crystal, symmetry, theory, bulk modulus [GPa]
Ti5WRu4, P4/mmm, PBEsol, 228
ZrPt7Ge2, I4/mmm, PBEsol, 218
V4Mo4Cr, I4/mmm, MACE-MPA-0 (machine-learned potential), 277
Zr2ZnAl, I4/mmm, PBEsol, 110